Computed values

PBEsol ΔSCF on r2SCAN+rVV10 geometries predicts that an O atom (bonded to W; one of 2 alike) of intact adsorbed WO2Cl2 on SiO2(101) (α-cristobalite, single SiOH: 4.9 nm⁻²) (surface coverage 0.61 nm⁻²) (remark: its lab check passed, but had no case like this) has a core-level O 1s binding energy (from the vacuum level of the adsorbate-free surface, calibrated to one measured line) of 537.33 eV and a core-level O 1s binding-energy shift (relative to the substrate's own line) of -0.61 eV.
r2SCAN+rVV10 predicts that a Hf atom (bonded to 3 N and 5 C, and to 2 O of the surface) of intact adsorbed HfCp(NMe2)3 on clean m-HfO2(001) (surface coverage 0.95 nm⁻²) (remark: the surface is metastable, as it has a lower form; partly dissociated, with a bond stretched by over 18%; a bond of the surface opens) has a height above the adsorbate-free surface's top heavy atom of 1.8 Å.
HSE predicts that Cu_Ga near the a-Al2O3/a-InGa3Zn2O8 interface (4-coordinated site (all O) in amorphous InGa3Zn2O8, 0.4 Å away from interface 1) (remark: one site in one model; a metastable level; the glass itself may hold the carrier; includes a wider rearrangement of the stack; involves a charge at which the stack's own anions bond to each other; not converged with the cell's size; an unsure charge correction; a broken-symmetry spin state; its depth differs with its charge) has a transition level above valence band of amorphous InGa3Zn2O8 (+4/+3) of 2.42 eV, a transition level below conduction band of amorphous InGa3Zn2O8 (+4/+3) of 0.45 eV, a transition level above valence band of amorphous Al2O3 (+4/+3) of 2.16 eV and a transition level below conduction band of amorphous Al2O3 (+4/+3) of 3.28 eV.
DD-PBE0 on HSE06 geometries gives substitutional vanadium on the Al site in aluminium nitride (AlN) (charge +1, spin 1/2, about Cs symmetry, nucleus: V with 4 N at 1.87 to 1.91 Å, part of the defect and with the most spin) (remark: not checked against measurements; sensitive to the k-mesh) a quadrupole coupling eQVzz/h of ⁵¹V of -8.48 MHz.
r²SCAN predicts that an O atom (bonded to 3 Ga; 3.80 Å from the defect) at an O vacancy (charge +2; the missing O was bonded to 3 Ga; nearest metals Ga at 2.0 Å, Ga at 2.2 Å, Ga at 2.6 Å, Ga at 3.1 Å and Ga at 3.4 Å) in a-Ga2O3 (remark: such values missed their lab check; a learned potential made the glass) has a quadrupole coupling C_Q of ¹⁷O of 5.81 MHz and a field-gradient asymmetry η of 0.51.
RPBE on rescaled r2SCAN geometries gives C at an interstitial site in tantalum(III) nitride (TaN) [P-62m, No. 189] (another low site, C takes a site of N and pushes that atom out, C next to 5 Ta, host N displaced off the lattice sites, 0.02 Å from the nearest ideal N site, displaced host atom 3.7 Å away) (remark: not checked against measurements; the lowest interstitial has a host atom off its site, which may take a high barrier to reach) a relative energy (above r2SCAN's most stable site, which has C next to 5 Ta, host N displaced off the lattice sites; without zero-point energy) of 0.03 eV.
transition-state theory on rev-vdW-DF2 predicts that a single O adatom on monolayer MoSe2 (remark: the same calculation in r2SCAN+rVV10 missed its lab check on barriers; the prefactor is assumed, and may be tenfold off) has a rate per path of hopping in the easiest direction (25 °C) of 2.8e-18 s⁻¹, a rate per path of hopping in the easiest direction (100 °C) of 4.4e-12 s⁻¹, a rate per path of hopping in the easiest direction (250 °C) of 5.6e-05 s⁻¹ and a rate per path of hopping in the easiest direction (400 °C) of 0.51 s⁻¹.
r²SCAN gives a Ga atom (with a share of the trapped electrons; neighbours O at 1.84, 1.85 and 1.95 Å; nearest metal Ga at 2.43 Å; 1.62 Å from the defect) at an O vacancy (charge 0; the missing O was bonded to 2 Ga and 2 Zn; nearest metals Ga at 1.6 Å, Ga at 1.8 Å, Zn at 2.5 Å, Zn at 2.6 Å and Zn at 2.8 Å) in amorphous ternary oxide containing gallium and zinc in a mole ratio of 2 to 1 (remark: a learned potential made the glass) a gain of s electrons in the atom's sphere (relative to the same atom without the defect) of 0.07.
rev-vdW-DF2 gives the reaction ScCp3* → Sc(cyclo[CCHCHCHCH])Cp2* + H* on Al/Sc-terminated Al3Sc(111) precovered with 6.9 CH3 per nm² (slab area 2.03 × 10⁻¹⁴ cm² per cell) (remark: this method missed its lab check on clean surfaces' barriers; the surface itself rearranges; the layer rearranges into a higher form than its reference, and a lower one may exist) an activation barrier from the adsorbed reactant of 1.27 eV and an energy of the transition state relative to the gas-phase reactant of 0.67 eV.
rev-vdW-DF2 gives an ordered monolayer of the carboxylic acid C7H6O2 (R-COOH → RCOO* + H*, R = phenyl, H* on a surface anion) on bare rutile SnO2(110) (grafting density 3.11 molecules/nm², 2 per simulation cell) (remark: this kind of calculation missed its lab check; sensitive to the slab's thickness; such changes were mostly too negative) a change in work function on coating (the step in the vacuum level, with no band bending) of -2.22 eV.
r2SCAN on HSE06 geometries predicts that substitutional Ca on the Al site next to substitutional N on the O site in corundum (aluminum(III) oxide) (charge -1, spin 1/2, about C1 symmetry, nucleus: O with 4 Al at 1.85 to 1.99 Å, 2.59 Å from the atom with the most spin) has a quadrupole coupling eQVzz/h of ¹⁷O of 2.20 MHz and a net spin on the atom (in its Voronoi cell) of 0.043 electrons.
RPBE on r2SCAN geometries gives Sc migration by the vacancy mechanism in RuAl [Pm-3m] (on Al's site, paired with a vacancy of Al) (remark: not checked against measurements; a structure wasn't relaxed in its final electronic state; the vacancy wasn't relaxed in its final electronic state; in the lowest pair an atom of Ru has filled the Al vacancy and left its own site empty) a solute-vacancy binding energy (positive if they attract) of 0.17 eV.
DD-PBE0 on HSE06 geometries gives substitutional P on the Si site next to H at an interstitial site in hafnium(IV) silicate (HfSiO4) [I4_1/amd, No. 141] (charge -1, spin 1/2, about C1 symmetry, nucleus: Hf with 8 O at 2.09 to 2.33 Å, 3.76 Å from the atom with the most spin) (remark: this charge is never the stable one) a net spin on the atom (in its Voronoi cell) of 0.026 electrons.
RPBE//rev-vdW-DF2 predicts that Ni(CO)2/Si-terminated NiSi2(111) with an Ni precoverage of 15.6 nm⁻² (slab area 1.15 × 10⁻¹⁴ cm² per cell) (remark: the same calculation in rev-vdW-DF2 missed its lab check on clean surfaces) has a formation energy (against Ni(s), CH4(g), H2O(g) and H2(g)) of 3.02 eV and a change in adsorption energy from the clean surface (positive if weaker) of -0.39 eV.
transition-state theory with Eckart tunneling on ωB97M-V//ωB97X-D3(BJ) predicts that the metathesis reaction WOF4 + SiCl4 → WOClF3 + SiCl3F in the gas phase (remark: not checked against measurements; part of the path wasn't followed, so the barrier may be higher) has a log10 of the reaction probability per collision (100 °C, high-pressure limit) of -15.1, a log10 of the reaction probability per collision (200 °C, high-pressure limit) of -13.1, a log10 of the reaction probability per collision (300 °C, high-pressure limit) of -11.7 and a log10 of the reaction probability per collision (400 °C, high-pressure limit) of -10.8.
r2SCAN-D4/SMD//B3LYP-D4 gives the aqueous oxidation of the Si-Si bond of Si(AsH2)(SiH3)(OH)-SiH3 (a cluster model of silicon with arsenic) by H2O2 (3 further explicit waters, etchant at 1 mol/L, multistep oxidation) (remark: this method missed its lab check) a Gibbs energy of the first intermediate relative to the separated reactants (adduct, 25 °C) of 64.3 kJ/mol, a Gibbs energy of the second intermediate relative to the separated reactants (adduct, 25 °C) of 66.3 kJ/mol and a Gibbs energy of the third transition state relative to the separated reactants (Si-O forms, Si-Si breaks, O-O breaks and 3 H transfers, 25 °C) of 54.4 kJ/mol.
B3LYP-D4/C-PCM predicts that IM2 in aqueous F⁻ attack cleaving the Si–N bond of the silicon nitride model cluster Si(OH)3–NHSi(NH2)3 (3 further explicit waters, etchant at 1 mol/L, associative path; at this point: adduct) has a Si-N distance (bond to the leaving group) of 2.069 Å, a Si-F distance (new bond) of 1.742 Å and an angle between the new bond and the bond to the leaving group of 171 degrees.
optB86b-vdW on r2SCAN geometries gives In diffusion via vacancies in columbium carbide (NbC) [Fm-3m, No. 225] (substitutional on the Nb site, paired with V_Nb) (remark: not checked against measurements) a solute-vacancy binding energy (positive if they attract) of -0.14 eV.
r2SCAN on HSE06 geometries gives Ag on Si's site in 4H-SiC [P63mc] (4H polytype, charge -2, spin 1/2, on the hexagonal site of Si, about C1 symmetry, nucleus: Si with 4 C at 1.84 to 1.90 Å, 1.84 Å from the atom with the most spin) a net spin on the atom (in its Voronoi cell) of 0.013 electrons.
LC-ωPBE + transition-state theory with a kT/h prefactor gives a Ga DB backed by three N atoms near the interface of SiO2 with the polar faces of Al0.25Ga0.75N (0.6 Å into the Al0.25Ga0.75N from interface 1, the metal face, (0001), of Al0.25Ga0.75N against SiO2, total charge 0, reaction: among the atoms of Ga• + HCl, a step that breaks Ga-Cl, Ga-H, Ga-O and Cl-H and forms Al-Cl and O-H) (remark: one path at one site in one model; a more direct path may be much lower; not checked against measurements) a log10 of the zero-point-corrected reverse rate per second (at 125 °C) of 2.7 and a log10 of the zero-point-corrected reverse rate per second (at 400 °C) of 7.1.
r²SCAN predicts that an O atom (bonded to 1 In, 1 Ga and 1 Zn; 2.97 Å from the defect) at an O vacancy holding one H (charge -1; as H on metal; the missing O was bonded to 1 In, 1 Ga and 2 Zn; nearest metals Ga at 1.7 Å, Zn at 1.9 Å, In at 2.1 Å, Zn at 2.2 Å and Zn at 3.4 Å) in amorphous InGaZnO4 generated with a cooling rate of 270 K/ps (remark: such values missed their lab check; a learned potential made the glass; metals trap two of the electrons, and in HSE06 such forms are almost never as stable as charge +1) has a quadrupole coupling C_Q of ¹⁷O of 3.95 MHz and a field-gradient asymmetry η of 0.77.
r2SCAN+rVV10 on rev-vdW-DF2 geometries gives an ordered monolayer of the carboxylic acid C12H24O3 (R-COOH → RCOO* + ½ H2, R = 11-hydroxyundecyl) on clean Au(111) (grafting density 5.49 molecules/nm², 2 per simulation cell) (remark: this kind of calculation missed its lab check; such changes were mostly too negative; without the herringbone reconstruction) a change in work function on coating of -0.96 eV.
rev-vdW-DF2 predicts that the elementary step HCOOH* → HCOO* + H* on C6H6-covered Mo(321) with 1.2 preadsorbed C6H6 per nm² (slab area 1.67 × 10⁻¹⁴ cm² per cell) (remark: this method missed its lab check on clean surfaces' barriers) has an activation barrier from the adsorbed reactant of 0.48 eV and a reverse activation barrier from the separately adsorbed products of 1.91 eV.
r²SCAN predicts that an O atom (bonded to 3 Ga; 2.81 Å from the defect) at an O vacancy (charge +2; the missing O was bonded to 2 Ga and 1 Zn; nearest metals Ga at 2.3 Å, Zn at 2.4 Å, Ga at 2.6 Å, Ga at 3.5 Å and Ga at 3.6 Å) in amorphous InGaZnO_x (In/Ga/Zn molar ratio 1/4/1) (remark: not checked against measurements; a learned potential made the glass; without the cell's charged background, about 0.2 eV higher per unit of positive charge; with the core hole its sign may differ) has an initial-state O 1s binding-energy shift (relative to its element's mean in the defect-free film) of 0.24 eV and an initial-state O 1s binding-energy shift (relative to the same atom without the defect) of 0.46 eV.